DFT results

* Si(111), with one H on each top Si atom, etch step Cl2(g) → Cl (on a further Si) + Cl (on a further Si), with the surface's Si-Si and Si-Si and Si-H parted (the first reaction of Cl2 near the Si-Si back bond of (*Si)2SiCl2; once the site has reacted with 1 HCl), 1.15 nm² cell: RPBE//r2SCAN+rVV10 (remark: r2SCAN+rVV10 missed its lab check on barriers; another bond may react more easily) E(TS) − E(adsorbed state) 0.72 eV, relative energy of the transition state, with the separated reactants as zero 0.92 eV, barrier height for the reverse reaction 1.17 eV, overall barrier height, max(Ej − Ei) for state j after state i 0.92 eV
* OH-covered a-SiO₂ with 4.1 OH nm⁻², reaction O-H* + SiMe3(NEt2) → O-SiMe2(NEt2)* + CH4 (first ligand exchange), 1.45 nm² surface cell: RPBE//r2SCAN+rVV10 (remark: r2SCAN+rVV10 missed its lab check on barriers; one patch of a glass that a learned potential made) barrier height referenced to the adsorbed state 1.61 eV, ΔE‡ measured from the infinitely separated reactants 1.70 eV, reverse activation energy from the adsorbed products 2.71 eV, energetic span of the reaction path, desorption included (largest rise from any state to a later one) 1.70 eV